Computed values

Within r²SCAN, Na2In3Ge (space group Cm, No. 8) is found to have a real part of the dielectric function at 633 nm of 10 and a dielectric loss factor ε″ at 633 nm wavelength of 23.
Within r²SCAN+rVV10, C6H13Cl2NO2PtS (space group P-1) is found to have an E_coh (SOC) of 4.04 eV per atom.
Cs3CeNd2S6 (space group C2/m) was studied in r²SCAN+rVV10, where its V/N equals 31 Å³/atom.
K4BiPu3S8 (space group R-3m, No. 166) was studied in r²SCAN+rVV10 shifted to the HSE06 gap, where its real part of the refractive index at 589 nm with the electric field perpendicular to c equals 2.49 and its real part of the refractive index for E ∥ c at 589 nm equals 2.17.
Within r²SCAN+rVV10, Na2TlSbS4 (space group P-421c, No. 114) is found to have a me* in the ab plane of 2.5 m_0 and an effective mass of electrons along the crystallographic c axis of 0.91 m_0.
Within r²SCAN+rVV10, TlRuBr6 (space group C2/m, No. 12) is found to have a theoretical minimum vertical gap between the valence and conduction bands of 0.42 eV and a theoretical energy gap including spin-orbit interaction of 0.36 eV.
RhTi3Se6 (space group R-3, No. 148) was studied in r²SCAN, where its electronic DOS at the Fermi energy equals 0.58 per eV per atom.
Within r²SCAN, ordered CuIn0.5Ga1.5 (space group P-4m2, No. 115) is found to have a n(Ga 4s) per atom summed over filled states of 1.2, a centroid of the occupied Ga 4s PDOS (EF = 0) of -6.27 eV, a n(Ga 4p) per atom summed over filled states of 2.2 and a centroid of the occupied Ga 4p PDOS (EF = 0) of -3.61 eV.